Simulation summary

Calculations on Zr3Si (P42/n) with r2SCAN yield a formation enthalpy of -0.61 eV/atom. Experiment gives it a formation enthalpy of -52 kcal/mol (single crystal, 298.15 K).